Simulation summary

Formula & Case & Functional & Remark & X-ray absorption onset E_onset at the O K edge (0.25 Mb criterion) [eV] & Absorption-weighted mean photon energy ⟨E⟩ at the O K edge from 528 to 548 eV [eV] & X-ray absorption peak energy Ep (O K edge, 1st of 2 peaks) [eV] & Energy of the 2nd of 2 peaks in the O K-edge XANES [eV] \\
\hline
InGaZnO4 in a low-density amorphous state at 4.75 g/cm³ & O atom (neighbours In at 2.11 Å (which has 5 O), In at 2.14 Å (6 O), In at 2.17 Å (5 O), In at 2.23 Å (5 O)), defect-free melt-quenched model 3, after rearrangement to a lower-energy configuration, 1 eV broadening, energies calibrated against the measured peak of ZnO & r²SCAN with half a core hole & such values missed their lab check; a learned potential made the glass & 531.39 & 538.69 & 533.7 & 539.1 \\